1. MgAl2 (Cmmm), (010) surface, 6.3 Å film: DFT-PBE mean nearest-neighbor separation 2.877 Å, slab thickness between the outermost nuclei 4.500 Å, minimum interatomic distance 2.827 Å